Simulation summary

compound & case & theory & HSE06 exfoliation energy without dispersion correction [meV Å⁻²] \\
\hline
CdI2-type zirconium ditelluride & scheme: MBD-FI, parts: layers & HSE06 without dispersion (on r2SCAN+D4's structures) & 2.3 \\